First-principles data

Compound	Theory	Remark	Result
RuO(MeCp) adsorbed on Ru(0001)	rev-vdW-DF2	this method missed its lab check	formation energy relative to Ru(s), CH4(g), H2O(g) and H2(g) 5.33 eV
SiClCH3 adsorbed on Si-terminated ZrSi2(021) (axes c < a < b)	r2SCAN+rVV10//rev-vdW-DF2	the same calculation in rev-vdW-DF2 missed its lab check	formation energy ΔE_f with respect to gaseous CH4, SiH4, HCl and H2 -1.61 eV